Formula & Symmetry & System & Functional & Remark & Result \\
\hline
Rb3K3Pd3SiC5 & P31m & middle pair & DFT-HSE06 & doubtful & interaction energy of the pair (negative for attraction) 0.936 eV \\
monoclinic Hf₂ReS₃Se₂Te & Cm, #8 & - & vdW-DF2 & doubtful: it includes the strain energy of another functional's geometry & energy of formation -0.89 eV per atom \\
(110) ZrNb$_3$C$_2$N$_2$ surface & P4/mmm, no. 123 & thickness t = 6.7 Å & DFT-PBEsol & - & work function 3.28 eV \\
VZnGa2 & I-4m2 & - & DFT-HSE06 & - & density of states within about 0.2 eV of the Fermi level 0.328 states/eV per atom; mean Fermi velocity 5.507 10⁵ m/s \\
Nb$_7$Mo & I4/mmm, no. 139 & substitutional rhenium on the molybdenum site, 1/4 substitution & DFT-HSE06 & - & substitution energy -0.87 eV \\
MgScAu & P$\bar{6}$2m, no. 189 & substitutional platinum on the gold site (next to 3 Mg and 6 Sc), 1/9 substitution & DFT-r2SCAN & - & density of states within about 0.4 eV of the Fermi level 0.769 states/eV per atom \\
Ti$_5$Al$_2$CN$_2$ & R$\bar{3}$m, no. 166 & neutral nitrogen vacancy defect, 40-atom supercell & DFT-HSE06 & - & density of states within about 0.4 eV of the Fermi level 0.335 states/eV per atom \\
WC-type ZrTe & - & substitutional phosphorus on the tellurium site, 1/18 substitution & optB88-vdW & - & density of states within about 0.4 eV of the Fermi level 0.412 states/eV per atom \\